compound & case & method & remark & result \\
\hline
V_O with 2 added H near the a-HfO$_{2}$/a-SiO$_{2}$ interface & 1.2 Å from interface 1 on the amorphous HfO$_{2}$ side & HISS & one site in one model; a nearby site is lower; a lower state of another sort isn't counted; not checked against measurements & E$_{b}$ relative to 2 free H atoms (positive if bound), at fixed charge q = +1 4.27 eV \\
V_O with 2 added H near the a-La$_{2}$O$_{3}$/a-SiO$_{2}$ interface & 1.6 Å from interface 1 on the amorphous SiO$_{2}$ side & HISS & one site in one model; the defect moves or rebonds away from this site; the passivant doesn't stay bonded at the defect; its depth differs with its charge; not checked against measurements & E$_{b}$ relative to 2 free H atoms (positive if bound), at fixed charge q = +2 4.79 eV \\
N vacancy with 2 H atoms added near the interface between Al$_{2}$SiO$_{5}$ and GaN(0001) & at a depth of 1.5 Å in GaN, measured from interface 1 between its Ga face (0001) and Al$_{2}$SiO$_{5}$ & HISS & one site in one model; its depth differs with its charge; not checked against measurements & E$_{b}$ relative to 2 free H atoms (positive if bound), at fixed charge q = 0 4.76 eV; E$_{b}$ relative to 2 free H atoms (positive if bound), at fixed charge q = -1 4.53 eV; energy released on binding 2 free H atoms, E$_{F}$ = E$_{CBM}$ of GaN 4.53 eV \\
O vacancy with added 2 H near the interface of SiO2 on Si(001) (model 3) & 1.8 Å from interface 1 on the amorphous SiO$_{2}$ side & HISS & one site in one model; its depth differs with its charge; not checked against measurements & E$_{b}$ relative to 2 free H atoms (positive if bound), at fixed charge q = 0 5.35 eV; binding energy relative to 2 free H atoms (positive if bound), Fermi level at the VBM of Si 5.35 eV; dissociation energy into 2 free H atoms, Fermi level at midgap of Si 5.35 eV; binding energy relative to 2 atomic H (positive if bound), E$_{F}$ = E$_{VBM}$ + E$_{g}$ of Si 5.35 eV \\